formula  symmetry  case  theory  remark  formation enthalpy [eV]
Ga3P2As  I-4m2, No. 119  neutral V_Ga center (next to 4 P), 30-atom host supercell, chemical potentials taken from the elemental phases  r2SCAN meta-GGA  doubtful: it includes the strain energy of another functional's geometry  4.67
Li2TaNbO6  R3  neutral Li-on-Ta antisite, 40-atom cell, from the pure elements  r2SCAN meta-GGA  -  13.26
GaAlAsSb  Pm, No. 6  neutral V_Al center (site 2 of 4), 32-atom host supercell, chemical potentials taken from the elemental phases  DFT (PBE)  doubtful: it includes the strain energy of another functional's geometry  1.63
tantalum pentoxide  Cmmm, No. 65  neutral V_Ta center, 28-atom supercell, Ta-rich conditions  SevenNet-l3i5 (machine-learned potential)  -  13.01